Simulation summary

At the r²SCAN level, AlP (F-43m) with Mg on 3.12% of the Al sites (7.6×10²⁰ cm⁻³) (periodic array of neutral dopants, at the undoped r2SCAN lattice, no spin-orbit coupling) (remark: the same calculation in HSE06 missed its lab check) shows a calculated change in E_g on adding as many holes to the undoped host in jellium of 0.027 eV, a Drude effective mass of the pure host with as many valence-band holes on a homogeneous negative background of 0.645 m_0 and an unscreened plasma energy of the undoped host at the same hole concentration with a jellium background of 1.27 eV.

At the r²SCAN level, GaAlAs2 (space group P-4m2) in which Be replaces 3.12% of the Ga atoms (3.4×10²⁰ cm⁻³) (ordered alloy supercell, periodic charge-neutral doping, pristine r2SCAN lattice constants, SOC not included) (remark: the same calculation in HSE06 missed its lab check) shows a calculated change in E_g on adding as many holes to the undoped host in jellium of 0.007 eV, an absorption-edge upshift ΔE (undoped host + jellium, same hole concentration p) of 0.173 eV, a Drude effective mass of the pure host with as many valence-band holes on a homogeneous negative background of 0.469 m_0 and an unscreened plasma energy of the undoped host at the same hole concentration with a jellium background of 1.00 eV.

At the r²SCAN level, heavily doped InP (F-43m) with 3.12% substitution of In by Mn ([Mn] = 6.1×10²⁰ cm⁻³) (q = 0 dopants in a periodic supercell, undoped-host r2SCAN+rVV10 lattice parameters, -43m site symmetry, scalar-relativistic) (remark: the same calculation in HSE06 missed its lab check) shows a calculated change in E_g on adding as many holes to the undoped host in jellium of 0.012 eV, an absorption-edge upshift ΔE (undoped host + jellium, same hole concentration p) of 0.336 eV, a Drude effective mass of the pure host with as many valence-band holes on a homogeneous negative background of 0.515 m_0 and an unscreened plasma energy of the undoped host at the same hole concentration with a jellium background of 1.28 eV.

At the TASK on r²SCAN geometries level, heavily doped BAs (F-43m) with 1.56% substitution of As by Se ([Se] = 5.7×10²⁰ cm⁻³) (neutral dopants in a periodic supercell, undoped r2SCAN lattice parameters, without SOC) (remark: the same calculation in HSE06 missed its lab check) shows a calculated change in E_g on adding as many electrons to the undoped host in jellium of -0.010 eV, an optical effective mass of the undoped host with the same number of electrons added in a jellium background of 0.312 m_0 and an unscreened free-carrier plasma energy of the undoped crystal with as many electrons and a uniform neutralising background of 1.59 eV.

According to r²SCAN, heavily doped ZnTe (F-43m) with 3.12% substitution of Zn by Cu ([Cu] = 5.6×10²⁰ cm⁻³) (periodically repeated neutral impurity, at the pure host's r2SCAN+rVV10 lattice constants, SOC not included) (remark: the same calculation in HSE06 missed its lab check) has a calculated change in E_g on adding as many holes to the undoped host in jellium of 0.010 eV, an absorption-edge upshift ΔE (undoped host + jellium, same hole concentration p) of 0.300 eV, a Drude effective mass of the pure host with as many valence-band holes on a homogeneous negative background of 0.525 m_0 and an unscreened plasma energy of the undoped host at the same hole concentration with a jellium background of 1.21 eV.

According to LAK on r²SCAN geometries, the F-43m phase of BAs with Se-for-As substitution at 6.25% of the As positions (doping level 2.3×10²¹ cm⁻³) (neutral dopants in a periodic supercell, undoped r2SCAN lattice parameters, without SOC) (remark: the same calculation in HSE06 missed its lab check) has a calculated change in E_g on adding as many electrons to the undoped host in jellium of -0.019 eV, an optical effective mass of the undoped host with the same number of electrons added in a jellium background of 0.419 m_0 and an unscreened free-carrier plasma energy of the undoped crystal with as many electrons and a uniform neutralising background of 2.74 eV.

According to HSE06 on r²SCAN geometries, InAlP2 (space group P-4m2) in which Mg replaces 6.25% of the In atoms (6.8×10²⁰ cm⁻³) (ordered alloy supercell, periodic charge-neutral doping, pristine r2SCAN lattice constants, SOC not included) (remark: this method missed its lab check) has a calculated change in E_g on adding as many holes to the undoped host in jellium of -0.005 eV, a Drude effective mass of the pure host with as many valence-band holes on a homogeneous negative background of 0.621 m_0 and an unscreened plasma energy of the undoped host at the same hole concentration with a jellium background of 1.23 eV.

At the TASK on r²SCAN geometries level, heavily doped InAs (F-43m) with 1.56% substitution of In by Ca ([Ca] = 2.8×10²⁰ cm⁻³) (periodically repeated neutral impurity, at the pure host's r2SCAN+rVV10 lattice constants, SOC not included) (remark: the same calculation in HSE06 missed its lab check) shows a calculated change in E_g on adding as many holes to the undoped host in jellium of 0.006 eV, an absorption-edge upshift ΔE (undoped host + jellium, same hole concentration p) of 0.251 eV, a Drude effective mass of the pure host with as many valence-band holes on a homogeneous negative background of 0.452 m_0 and an unscreened plasma energy of the undoped host at the same hole concentration with a jellium background of 0.920 eV.

According to LAK on r²SCAN+rVV10 geometries, Sb-doped 2H-MoTe2 (P63/mmc) with 1% of Te sites substituted (2.6×10²⁰ cm⁻³) (bulk layered host at its undoped r2SCAN+rVV10 lattice constants, regularly spaced neutral dopants, without spin-orbit effects) (remark: the same calculation in HSE06 missed its lab check) has a calculated change in E_g on adding as many holes to the undoped host in jellium of 0.000 eV.

According to LAK on r²SCAN geometries, CdTe (F-43m) with As on 6.25% of the Te sites (9.0×10²⁰ cm⁻³) (periodic array of neutral dopants, at the undoped r2SCAN+rVV10 lattice, no spin-orbit coupling) (remark: the same calculation in HSE06 missed its lab check) has a calculated change in E_g on adding as many holes to the undoped host in jellium of 0.014 eV, an absorption-edge upshift ΔE (undoped host + jellium, same hole concentration p) of 0.385 eV, a Drude effective mass of the pure host with as many valence-band holes on a homogeneous negative background of 0.649 m_0 and an unscreened plasma energy of the undoped host at the same hole concentration with a jellium background of 1.39 eV.

According to r²SCAN, heavily doped AlAs (F-43m) with 3.12% substitution of As by Si ([Si] = 6.8×10²⁰ cm⁻³) (neutral dopants in a periodic supercell, undoped r2SCAN lattice parameters, without SOC) (remark: the same calculation in HSE06 missed its lab check) has a calculated change in E_g on adding as many holes to the undoped host in jellium of 0.025 eV, a Drude effective mass of the pure host with as many valence-band holes on a homogeneous negative background of 0.554 m_0 and an unscreened plasma energy of the undoped host at the same hole concentration with a jellium background of 1.30 eV.

According to r²SCAN on r²SCAN+rVV10 geometries, Sb-doped 2H-MoS2 (P63/mmc) with 1% of S sites substituted (3.7×10²⁰ cm⁻³) (bulk layered host at its undoped r2SCAN+rVV10 lattice constants, regularly spaced neutral dopants, without spin-orbit effects) (remark: the same calculation in HSE06 missed its lab check) has a calculated change in E_g on adding as many holes to the undoped host in jellium of 0.004 eV, a Drude effective mass of the pure host with as many valence-band holes on a homogeneous negative background of 0.787 m_0 and an unscreened plasma energy of the undoped host at the same hole concentration with a jellium background of 0.804 eV.